DFT results

crystal; space group; case; theory; remark; defect formation enthalpy ΔHf [eV]
tetragonal Ag₂InBSe₄; I4̄, no. 82; neutral missing In atom, In-rich; DFT-r2SCAN; -; 3.31
monoclinic CoAlSi; P2₁/m, no. 11; neutral missing Al atom, Al-rich; DFT-r2SCAN; -; 1.99
Zn₂SiO₄-III; -; neutral missing Zn atom, Zn-rich; DFT-r2SCAN; -; 7.23
ZrS3; P21/m; neutral Zr vacancy, Zr-rich; r2SCAN+rVV10; -; 8.47
monoclinic LuBiO₄; C2/c, no. 15; neutral missing O atom, site 8f at 0.18 0.28 0.67, O-rich; DFT-r2SCAN; -; 1.00
orthorhombic CuGa₂O(SeO₃)₃; Pmna, no. 53; neutral missing Cu atom, Cu-rich; DFT-r2SCAN; -; 2.79
hexagonal MoSn₂; P6₂22, no. 180; neutral missing Mo atom, site 3c at 0.5 0 0, Mo-rich; DFT-r2SCAN; -; 0.82
Sr5Bi3; P63/mcm; neutral Sr vacancy, site 4d at 1/3 2/3 0, Sr-rich; r2SCAN+rVV10; -; 1.50
Heusler TbAu₂In; -; neutral missing Tb atom, Tb-rich; DFT-r2SCAN; -; 3.03
hexagonal AgCuAl₂O₄; P6̄m2, no. 187; neutral missing Cu atom, Cu-rich; DFT-r2SCAN; -; 1.02
rhombohedral Bi₂Ge₂Te₅; R3m, no. 160; neutral missing Ge atom, site 3a at 0 0 0.59, Ge-rich; r2SCAN+rVV10; -; -0.17
orthorhombic Co₆Al₅Ge; Cmmm, no. 65; neutral missing Ge atom, Ge-rich; DFT-r2SCAN; ends as Co on Ge's site beside a vacancy of Co; 1.90
orthorhombic Y₂Cu₂O₅; Pnma, no. 62; neutral missing O atom, site 4c at 0.25 0.25 0.12, O-rich; DFT-r2SCAN; -; 1.64
tetragonal Ti₂CN; P4/mmm, no. 123; neutral missing C atom, C-rich; DFT-r2SCAN; -; 0.80
hexagonal Zr₃Cu₄Ge₂; P6̄2m, no. 189; neutral missing Cu atom, site 1a at 0 0 0, Cu-rich; DFT-r2SCAN; -; 1.08
tetragonal CsRb₂SiF₇; P4/mbm, no. 127; neutral missing F atom, site 2b at 0 0 0.5, F-rich; DFT-r2SCAN; -; 6.38
X1-Lu₂SiO₅; -; neutral missing O atom, site 4e at 0.36 0.06 0.68, O-rich; DFT-r2SCAN; -; 6.10
tetragonal CoNiSi₄; P4/mmm, no. 123; neutral missing Ni atom, Ni-rich; DFT-r2SCAN; -; 2.64
monoclinic Ge₂TeS; P2₁/m, no. 11; neutral missing S atom, S-rich; DFT-r2SCAN; Another defect let the crystal relax to a form that is 6 meV per atom lower, so the crystal is unstable at 0 K; 1.39
NbIrSn; F-43m; neutral Nb vacancy, Nb-rich; DFT-r2SCAN; -; 4.66
monoclinic Ba₅Co₅O₁₄; C2, no. 5; neutral missing Ba atom, site 4c at 0.17 0.48 0.42, Ba-rich; r2SCAN+U; -; 8.50
ScSb3Te6; R-3m; neutral Sc vacancy, Sc-rich; r2SCAN+rVV10; -; 4.57
orthorhombic Y₃Rh₃Ga₈; Immm, no. 71; neutral missing Y atom, site 2a at 0 0 0, Y-rich; DFT-r2SCAN; -; 3.74
SrCu2Sn2; C2/m; neutral Cu vacancy, Cu-rich; DFT-r2SCAN; -; 0.74